Computed values

PbCdSn$_{2}$Se$_{4}$ (C2/m, No. 12), (010)-plane biaxial strain: +3%, cell clamped out of plane by HSE06 hybrid DFT -> average nearest-neighbor distance ⟨d$_{NN}$⟩ 2.830 Å, shortest bond length from Pb to its first coordination sphere 3.085 Å, distance from lead to the furthest atom in its first coordination sphere 3.173 Å